BaSc2ZrSe6 (R-3) / r²SCAN+rVV10, from the elastic constants / polycrystalline longitudinal sound velocity: 3.94 km s⁻¹ / polycrystalline transverse sound velocity: 2.22 km s⁻¹ / ΘD (elastic): 231 K
tetragonal Hf2Ti3Ni2Os3 (P4mm, no. 99) / DFT-r2SCAN / density: 13.07 g/cm^3 / decomposition energy (negative if stable): 63 meV atom⁻¹ / E_coh: 6.67 eV per atom / density of states at the Fermi level: 0.41 per eV per atom